Calculated properties

Task: estimate the PBEsol result for TaSiC2 [P3m1, trigonal] (+1.6% (0001) biaxial strain).
Answer: cell volume per atom 12.4 Å^3/atom

Task: estimate the PBEsol result for Zr4SiCdC2 [P-6m2, hexagonal].
Answer: calculated E_gap 0.00 eV